Simulation summary

Formula, Space group, System, lab value, Method, Remark, Result
Al3 As4 In1, P-43m, "Cd substituting for In, ordered alloy", -, r²SCAN with HSE06 band edges, may be too deep; only probably shallow; this method missed its lab check, ε(0/−1) − Ev 0.18 eV; Ec − ε(0/−1) 1.97 eV
molybdenite (MoS2), P6_3/mmc, "C substituting for S, total magnetization (μB): 0 for q = 0, 1 for q = -1", -, DD-r²SCAN, -, ε(0/−1) − Ev 0.53 eV; Ec − ε(0/−1) 0.83 eV
B1 PbS, -, K substituting for Pb, -, DD-RSH-CAM + a hydrogenic model with r²SCAN's band mass, "spin-orbit coupling matters here, and is left out; this method missed its lab check", ε(0/−1) − Ev 0.00 eV; Ec − ε(0/−1) 0.59 eV
Ga1 In1 O4 Zn1, P2/m, "pair made of a Zn-on-Ga antisite defect and N substituting for O, cation-ordered model, O sublattice site surrounded by 2 Ga + 2 Zn at 1.99 Å on average, spin moment 2 μB at charge +2 and 1 μB at charge +1, higher-energy local minimum at charge +2", -, r²SCAN, one charge is never the lowest (negative U); this method missed its lab check, ε(+2/+1) − Ev 0.22 eV; Ec − ε(+2/+1) 1.58 eV
Al7 B1 N8, Cm, "Pb substituting for Al, chemically ordered alloy, 4b site, 4 N neighbors, mean bond length 1.90 Å", -, DD-RSH-CAM, "spin-orbit coupling matters here, and is left out; this method missed its lab check", ε(+1/0) − Ev 3.79 eV; Ec − ε(+1/0) 2.11 eV; ε(0/−1) − Ev 4.10 eV; Ec − ε(0/−1) 1.79 eV
rhombohedral LaAlO3, R-3c, Rh on La's site, -, DD-RSH-CAM, less sure for a partly filled d or f shell; r2SCAN misplaces the host's 4f levels; a charge may not be stable; the carriers may be the host's own; the host's gap may be too wide, ε(+4/+3) − Ev 0.01 eV; Ec − ε(+4/+3) 6.41 eV
Ca1 F2, Fm-3m, Pt in an interstitial position, -, r²SCAN with HSE06 band edges, "a lower state may be missing; the guest may have taken a host atom's site; spin-orbit coupling matters here, and is left out; less sure for a partly filled d or f shell; an unsure finite-size correction; the host's gap may be too narrow", ε(+3/+2) − Ev 2.06 eV; Ec − ε(+3/+2) 7.38 eV
interstitially incorporated W in amorphous GeS2, -, averaged over cells with only the lowest-energy site of each counted, -, HSE06 on r²SCAN geometries, not checked against measurements; a learned potential made the glass; the guest binds to a flaw of the glass in some cells; charge or spin leaves the guest in some cells; an electronic state is unsure, ε(+1/0) − Ev 0.50 eV
interstitially incorporated Ti in amorphous Al2O3, -, averaged over cells with only the lowest-energy site of each counted, -, PBEsol on r²SCAN geometries, not checked against measurements; a learned potential made the glass, ε(+4/+3) − Ev 1.31 eV; ε(+3/+2) − Ev 2.69 eV
monoclinic HfO2, P21/c, "La on Hf's site next to interstitial H, in its lowest form at each charge", -, DD-r²SCAN, not checked against measurements, ε(+1/0) − Ev 0.96 eV; rate of change with pressure of ET − EV for the (+1/0) level 6 meV/GPa; d[EC − ε(+1/0)]/dP 2 meV/GPa
zinc-blende ZnS, -, "Ni substituting for Zn, lowest-energy structure taken separately for each charge", "ZnS (phase not stated): defect level above the valence band = 2.46 eV (for Ni, acceptor (-/0), substitutional on cation site)", DD-r²SCAN, not checked against measurements, ε(0/−1) − Ev 2.79 eV; rate of change with pressure of ET − EV for the (0/-1) level -20 meV/GPa; d[EC − ε(0/-1)]/dP 82 meV/GPa
beta-Si3N4, -, "pair made of the N vacancy and O substituting for N, first N site 3-coordinate by Si, mean 1.73 Å, second N site 3-coordinate by Si, mean 1.74 Å, spin-only moments 0 μB (charge +2) and 1 μB (charge +1), charge +1 in a higher-lying local minimum", -, HISS, one charge is never the lowest (negative U); the pair isn't bound at some charges; this method missed its lab check, ε(+2/+1) − Ev 3.65 eV; Ec − ε(+2/+1) 2.97 eV